Calculated properties

We ran PBE0-D4//rev-vdW-DF2 on the sublimation 1/2 Ga2(tBu)4(C2H4N)2(s) → GaC10H22N(g) (C2H4N has SMILES [CH-]=NC) (molecular crystal, space group P21/c, 2 formula units per primitive cell) (remark: the same calculation in rev-vdW-DF2 missed its lab check on differences between like compounds) and found that its static sublimation energy (no vibrations) is 182.3 kJ/mol and its sublimation enthalpy at 298 K (estimated as the static energy minus 2RT) is 177.3 kJ/mol. When the sublimation 1/2 In2(OtBu)6(s) → InC12H27O3(g) (molecular crystal, space group P-1, 1 formula unit per primitive cell, an ordered model of a disordered crystal) is calculated with r²SCAN-D4//rev-vdW-DF2 (remark: the same calculation in rev-vdW-DF2 missed its lab check on differences between like compounds), the static sublimation energy (no vibrations) is 177.7 kJ/mol and the sublimation enthalpy at 298 K is 172.8 kJ/mol. When solid C15H30N3S6Sb (SMILES CCN(CC)C(=S)[S][Sb]([S]C(=S)N(CC)CC)[S]C(=S)N(CC)CC) (disordered molecular crystal modeled as ordered, space group P21/c, 4 formula units in the primitive cell) is calculated with r²SCAN-D4//rev-vdW-DF2 (remark: the same calculation in rev-vdW-DF2 missed its lab check on differences between like compounds), the static sublimation energy (no vibrations) is 177.4 kJ/mol, the sublimation enthalpy at 298 K (estimated as the static energy minus 2RT) is 172.5 kJ/mol and the D4 dispersion part of the static sublimation energy is 110.8 kJ/mol. We ran PBE0-D4//rev-vdW-DF2 on Al$_2$(NiPr$_2$)$_2$H$_4$ sublimation (molecular solid crystallizing in C2/c, primitive cell containing 2 formula units) (remark: the same calculation in rev-vdW-DF2 missed its lab check on differences between like compounds) and found that its static sublimation energy (no vibrations) is 101.7 kJ/mol, its sublimation enthalpy at 298 K is 98.5 kJ/mol and its D4 dispersion part of the static sublimation energy is 105.6 kJ/mol.